Simulation summary

Within vdW-DF-C09, Ga substituting for Mg in MgO (space group Fm-3m) (1 in 16) (remark: doubtful: it includes the strain energy of another functional's geometry) is found to have a substitutional energy of 4.53 eV.
Within r2SCAN+D3(BJ), a neutral Li-on-Sc antisite defect in LiScTi₂O₆ (space group #146) (pure-element reservoirs, 40-atom supercell) (remark: doubtful: it includes the strain energy of another functional's geometry) is found to have a defect formation enthalpy ΔHf of 8.83 eV.
Within SevenNet-l3i5 (machine-learned potential), K₃Na₂I₅ (space group #71) is found to have a cell volume per atom of 41.8 Å3/atom.
Within HSE06, the (101) face of CaPd₄Sn₂ (space group #140) (8.7 Å thin film) (remark: doubtful: it includes the strain energy of another functional's geometry) is found to have a γ_surf of 1.13 J m-2.
Na substituting for Zr (8-fold site) in ZrNiCuAl (space group #187) (substituted fraction x = 1/8) was studied in r2SCAN, where its substitutional energy equals 2.52 eV.
Within PBEsol, Ag₄TeSe₅ (space group #87) is found to have an elastic stiffness c33 of 157.2 GPa, an elastic stiffness c44 of 15.49 GPa, a νH of 0.359, a polycrystalline longitudinal sound velocity of 3.873 km s⁻¹, a polycrystalline shear wave velocity of 1.818 km s⁻¹ and a Debye temperature from elastic wave velocities of 221.3 K.
Within PBEsol, HfWN₂ (space group #174) is found to have a formation energy per atom of -1.21 eV per atom.
Lu substituting for Sc in thortveitite-type scandium disilicate (substituted fraction x = 1/6) was studied in r2SCAN, where its lattice parameter a equals 6.565 Å, its b-axis lattice constant equals 8.562 Å, its lattice constant c equals 4.694 Å, its average of the 6 shortest interatomic distances from the doping site equals 2.238 Å and its relative change in volume per atom equals 1.240 %.
Within r2SCAN, Sn substituting for Al in Nb5Al (space group C2/m) (1 in 4) is found to have a substitutional energy of 0.04 eV.
The (110) surface of Ta4W3Mo4 (space group C2/m) (13.3 Å film) was studied in HSE06, where its density of states within about 0.2 eV of the Fermi energy equals 0.551 states/eV per atom.
Within HSE06, the (100) face of RhIr₂Te₆ (space group #12) (10.0 Å thin film) is found to have a theoretical bandgap energy of 0.00 eV.
Within HISS, the (112̄0) face of RbScS₂ (space group #166) (11.4 Å thin film) is found to have a theoretical direct gap Eg,dir of 3.428 eV.